Simulation summary

r2SCAN meta-GGA predicts that NiPdAu5CdIn in P1 has a magnetic moment of 0.00 μB/atom.